Compound & Symmetry & Functional & Remark & Magnetic moment [μB per atom] \\
\hline
rhombohedral K$_{4}$BeP$_{2}$ & R$\bar{3}$m, no. 166 & HSE06 & - & 0.00 \\
tetragonal Au$_{3}$TlSi & P4/nmm, no. 129 & r2SCAN & - & 0.00 \\
monoclinic HgAlS$_{2}$ & C2/m, no. 12 & r²SCAN+D4 & - & 0.00 \\
Lu2RhIn8 & P4/mmm & r2SCAN & - & 0.00 \\
LuSi3 & Cmcm & r²SCAN+rVV10 & - & 0.00 \\
tetragonal La$_{2}$PoO$_{2}$ & I4/mmm, no. 139 & r2SCAN & - & 0.00 \\
ThFeAsN & P4/nmm & r2SCAN & - & 0.00 \\
rhombohedral La$_{3}$ThPt$_{3}$ & R$\bar{3}$c, no. 167 & r2SCAN & - & 0.00 \\
monoclinic HfTaNb$_{4}$ & Pm, no. 6 & r2SCAN & - & 0.00 \\
Pd3Sb4S4 & R3 & r²SCAN+rVV10 & - & 0.00 \\
rhombohedral Ag$_{3}$F$_{2}$ & R32, no. 155 & r2SCAN & - & 0.00 \\
orthorhombic MoRu$_{2}$B$_{2}$ & Cmmm, no. 65 & r2SCAN & - & 0.00 \\
rhombohedral NiHfS$_{2}$Br$_{2}$ & R$\bar{3}$m, no. 166 & HSE06+D3 & - & 0.33 \\
rhombohedral CdGaSbSe & R3m, no. 160 & r²SCAN+rVV10 & - & 0.00 \\
CBrCl3 & R3m & rev-vdW-DF2 & - & 0.00 \\
alpha-SnO & P4/nmm & optB86b-vdW & - & 0.00 \\
tetragonal LaNi$_{2}$ & I4$_{1}$/amd, no. 141 & r2SCAN & the magnetic order is undecided & 0.07 \\
B2 VMn & - & r2SCAN & - & 0.10 \\
hexagonal LaCu$_{2}$ & P6/mmm, no. 191 & r²SCAN+rVV10 & - & 0.00 \\
LiAl & Pm-3m & r2SCAN & - & 0.00 \\
monoclinic ZnWO$_{4}$ & P2/c, no. 13 & HSE06 & - & 0.00 \\
rhombohedral InGaO$_{3}$ & R$\bar{3}$, no. 148 & HSE06 & - & 0.00 \\
Rb2BaF4 & I-42d & r2SCAN & - & 0.00 \\
MoTeO5 & Ima2 & r²SCAN+rVV10 & - & 0.00 \\
trigonal Nb$_{2}$Pd & P$\bar{3}$m1, no. 164 & r2SCAN & - & 0.00 \\
ZrNbZn4 & F-43m & PBEsol & - & 0.10 \\
trigonal KNa$_{2}$Li(SO$_{4}$)$_{2}$ & P3, no. 143 & r2SCAN & - & 0.00 \\
cubic PaS & Fm$\bar{3}$m, no. 225 & PBEsol & - & 0.00 \\
monoclinic Cd$_{2}$As$_{3}$I & C2/c, no. 15 & r²SCAN+rVV10 & - & 0.00 \\
cubic K$_{3}$AsO$_{3}$ & P2$_{1}$3, no. 198 & r2SCAN & - & 0.00 \\
SrCuScSe3 & Cmcm & r2SCAN & - & 0.00 \\
cubic LiYPb & F$\bar{4}$3m, no. 216 & r2SCAN & - & 0.00 \\